Calculated properties

compound	symmetry	system	functional	result
Y₂CoRu₃	R3̄m	(011̄2)-oriented surface, outermost layer a half-occupied layer of CoRu, subsurface Y	DFT (r2SCAN)	atom-projected moment m of the Co atoms closest to the surface 1.85 μ_B
rock-salt manganese telluride	Fm3̄m	(100)-oriented surface, outermost layer MnTe, subsurface MnTe	r²SCAN+rVV10	atom-projected moment m of the Mn atoms closest to the surface 4.36 μ_B